{"compound": "Ti2VB2C2", "space_group": "R3m", "method": "r²SCAN", "net magnetization [μB/atom]": 0.00}
{"compound": "LuCoGe3", "space_group": "Cmmm", "method": "r²SCAN", "net magnetization [μB/atom]": 0.00}
{"compound": "rhombohedral ZnIn2S4", "space_group": "R3m", "method": "r2SCAN+rVV10", "energy of exfoliation [meV Å⁻²]": 35.0, "non-dispersion part of the exfoliation energy [meV Å⁻²]": 18.7}
{"compound": "Lu2Co2I", "space_group": "P-6m2", "method": "r²SCAN", "calculated bandgap energy [eV]": 0.00}